Simulation summary

formula; system; method; remark; result
β-Si3N4(0001) with 6.0 NH2 and 6.0 NH per nm²; band of the symmetric N-H stretch of hydrogen-bonded NH2 bonded to Si (one mode per cell) at the reacting site after the step Ru(dmbd)(CO)3 → Ru(dmbd)(CO)2* + CO (dmbd = 2,3-dimethylbutadiene), 1.5 nm² cell; r²SCAN+rVV10; the product may have lower forms; "mean bond length ⟨r⟩ of the stretching bonds 1.008 Å; bond-parallel Cartesian force constant k∥ between the two bonded atoms 42.6 eV/Å²; hydrogen-bond length from H to N or O 2.15 Å"
(101) surface of α-cristobalite SiO2 with 4.9 Q³ silanols/nm²; band of the antisymmetric N-C stretch of CH3 bonded to N (3 modes per cell) at the reacting site after the step Zn-O-H* + Hf(NMe2)4 → Zn-O-Hf(NMe2)3* + HNMe2 (earlier: ZnMe2 binds at O-H and loses Me as CH4, then H2O replaces the grafted group's Me with OH, releasing CH4), 1.6 nm² surface cell; PBEsol; the product may have lower forms; mean bond length ⟨r⟩ of the stretching bonds 1.452 Å